DFT results

Compound & Symmetry & System & experimental value & Method & Result \\
\hline
TiZrC & Imma & (011) surface & - & DFT-r2SCAN & γ_surf 2.33 J/m2 \\
Cu2MgGeTe3S & Cm & - & - & r2SCAN+rVV10 & atomic volume 25.5 Å³ per atom \\
AlCr₃C₂ & P6₃/mmc & - & - & DFT-r2SCAN & mean interband contribution to Im ε between 800 and 2500 nm 35.3; mean absorption cross section per unit volume of a small sphere in water at wavelengths from 700 to 1350 nm 5.76 μm² per μm³; mean absorption cross section per unit volume of a small sphere in water at wavelengths from 400 to 700 nm 14.2 μm² per μm³ \\
ordered AgAlTe₁.₅Se₀.₅ & C2 & - & - & HSEsol & ion-clamped dielectric constant 7.02; frequency of the lowest Γ-point optical mode 34 cm⁻¹; highest zone-centre vibrational frequency including the LO shift 360 cm⁻¹ \\
IrFeBr₆ & P3̄1c & - & - & r2SCAN+U+rVV10 & calculated smallest direct band-gap energy Eg,dir 1.22 eV \\
ReNaO₄ & I4₁/a & (112) surface & - & DFT-r2SCAN & γ_surf 0.23 J/m2 \\
Ni₂Ge & P6₃/mmc & - & - & Meep, on r2SCAN & polarization extinction ratio (PER) of the wire grid at 365 nm 22.6 dB; WGP transmission T (λ = 365 nm) 66 % \\
NiAs-type MnSb & P63/mmc & - & - & r2SCAN+DMFT at 600 K with a fixed double counting & relative change in ρ at one-tenth of the assumed scattering rate 2 %; paramagnetic PF (DMFT, 600 K) 0.2 μW/(cm K²); κe (DMFT, 600 K) 7.6 W/mK \\
LaKO₂ & R3̄m & - & density = 4.72 g/cm³ (α-NaFeO2 type, X-ray density) & r2SCAN+rVV10 & ρ_calc 4.76 g cm⁻³; E_compound − E_competing phases -115 meV/atom; energy of cohesion 5.61 eV/atom \\
Co₇Fe₉ & Pm3̄m & - & - & DFT-r2SCAN & atomic volume 11.4 Å³ per atom \\
ordered AgIn₀.₅Ga₀.₅Te₂ & I4̄ & - & - & Boltzmann equation in r2SCAN+rVV10 & wave-like tunneling fraction of the lattice thermal conductivity at 300 K from the Boltzmann transport equation with r2SCAN 5.61 %; lattice thermal conductivity anisotropy ratio κ_max/κ_min at 300 K (BTE, r2SCAN) 1.02; smallest principal value of the lattice thermal conductivity tensor at 300 K from the Boltzmann transport equation with r²SCAN 1.45 W/mK; average relative linewidth ⟨Γ/ω⟩ at 300 K from the r2SCAN phonon Boltzmann equation 4.25 %; r2SCAN BTE lattice thermal conductivity at 300 K, averaged over x, y and z 1.46 W/mK \\
Mo₈W₂Nb & C2/m & (531̄) surface & - & DFT-r2SCAN & work function 4.00 eV \\
Nb₃FeSe₆ & P6₃22 & - & - & DFT-r2SCAN & net spin moment 0.00 μB per atom \\
Sn₄ZrO₁₀ & P1̄ & - & - & Meep, on r2SCAN with the gap of HSE06 & flat-lens zone efficiency η under 633 nm illumination 24.7 % \\
NiZnGe₂O₆ & C2/c & - & - & Boltzmann equation in the hybrid HSE06 & ratio of coherences' conductivity κC to total lattice thermal conductivity at 300 K (Boltzmann equation, HSE06) 6.98 %; average phonon linewidth as a percentage of frequency at 300 K from a BTE calculation at the HSE06 level 1.94 % \\
Ag₆SiO₈S & I4₁/amd & (101) surface & - & DFT-r2SCAN & ionization energy 5.86 eV \\
PtSiSb & Pbca & - & - & DFT-HSE06 & calculated E_gap 0.39 eV \\
ordered Mg₀.₅Cd₀.₅Se & P4̄m2 & - & - & r2SCAN+rVV10 with the gap of HSE06, with independent particles & thin-film extinction coefficient (k) at λ = 633 nm 0.00; film RI at 633 nm 2.39 \\
Sr3Si6O9N4 & P3 & - & - & DFT-r2SCAN & K0 89 GPa \\
Ti₂Ge & P6̄2m & - & - & phonons alone in r2SCAN, at 300 K & mean free path of conduction electrons at 300 K with the r2SCAN meta-GGA 6.8 nm \\
wurtz-stannite HgCu₂SiS₄ & - & - & - & DFT-r2SCAN & r2SCAN Boltzmann-transport lattice thermal conductivity κl along the best-conducting direction at 300 K 1.72 W/mK \\
Rb2Rh3Te6 & C2/m & - & - & phonons alone in r2SCAN, at 300 K & mean free path of conduction electrons at 300 K with the r2SCAN meta-GGA 2.0 nm \\
LuMoO4 & C2/c & - & - & HSE06, on the structure from r2SCAN+U, of the electrons alone, at long wavelengths & double refraction 0.173; optical refractive index 2.189 \\
K₂GeSi₆O₁₅ & Cc & - & - & DFT-r2SCAN & κ-weighted median phonon MFP (r2SCAN, BTE, 300 K) 1.7 nm; r2SCAN BTE 4ph share of heat-carrying phonon scattering at T = 300 K 27.0 % \\
CdHf₄C₃ & P6₃/mmc & - & - & DFT-r2SCAN & rms group velocity of electrons at the Fermi energy 6.14 10⁵ m/s; plasma frequency for light polarized along a 4.14 eV; ωp,b 4.14 eV; c-axis plasma energy ħω_p 1.77 eV \\
LiVHP₂O₈ & Pc & - & - & r2SCAN+U & ρ_calc 3.06 g cm⁻³; E_compound − E_competing phases 21 meV/atom \\
Nb₂CaO₄ & Pbcm & - & - & DFT-r2SCAN & κL along a at 300 K (BTE, r2SCAN) 34.40 W/mK; lattice thermal conductivity along the b axis at 300 K (BTE, r2SCAN) 11.44 W/mK; lattice thermal conductivity along [001] at 300 K obtained by solving the BTE with r2SCAN force constants 32.02 W/mK; κ-weighted median phonon MFP (r2SCAN, BTE, 300 K) 68.6 nm; isotope-pure κph at T = 300 K, averaged over directions (BTE, r2SCAN) 26.49 W/mK; r2SCAN BTE 4ph share of heat-carrying phonon scattering at T = 300 K 3.3 % \\
BeCd₃Te₄ & P4̄3m & - & - & r2SCAN+rVV10 & K0 46 GPa \\
GaPt₃B & R32 & - & - & DFT-r2SCAN & modulus of rigidity 35 GPa; modulus of elasticity in tension 98 GPa \\
Ruddlesden-Popper Fe₂Sr₃O₆ & - & - & - & Boltzmann equation in r2SCAN+U & off-diagonal share of the phonon thermal conductivity at 600 K in an r2SCAN+U BTE calculation 20.89 %; mean relative phonon linewidth at 600 K (BTE, r2SCAN+U) 6.54 % \\
Ti₆Na₂O₁₃ & C2/m & temperature: 300, mass of: Na, mass: 1.0 & - & Boltzmann equation in r2SCAN, with Na's mass set to 1 & relative coherence contribution to the lattice thermal conductivity at 300 K (BTE, r2SCAN, one element's mass changed) 28.72 %; relative weight of four-phonon processes in the scattering of heat-conducting phonons at 300 K after changing the mass of one atomic species (r2SCAN Boltzmann transport) 17.3 %; mean free path Λ50 at which the normalized cumulative κ_lat reaches 0.5 (r²SCAN BTE, one element's mass modified, T = 300 K) 11.0 nm; κL along a at 300 K (BTE, r2SCAN, one element's mass modified) 2.05 W/mK; phonon thermal conductivity along the b axis at T = 300 K from r²SCAN Boltzmann transport calculations with the mass of one atomic species modified 3.67 W/mK; κL along c at 300 K (r2SCAN BTE, mass of one atomic species changed) 3.97 W/mK \\
ScNi3B2 & Imma & - & - & isotropic Eliashberg theory in r2SCAN & isotropic Eliashberg Tc (r2SCAN) 0.0 K \\